Calculated properties

PBEsol ΔSCF on r²SCAN+rVV10 geometries run on bare cubic TaN(100), distorted, surface Ta atom (bonded to 5 N, and to Cl of the adsorbate; 0.7 Å below the adsorbate-free surface's top heavy atom; one of 2 alike) beside intact adsorbed MoCl5, coverage 0.65 per nm² (remark: its lab check passed, but had no case like this; the thin slab distorts; the surface is metastable, as it has a lower form; may be in another magnetic state; the slab is probably too thin, so it may be 0.4 eV off; its calibration, in a metal, may not carry over) finished: Ta 4f7/2 binding energy (referenced to the Fermi level, calibrated to one measured line) = 23.87 eV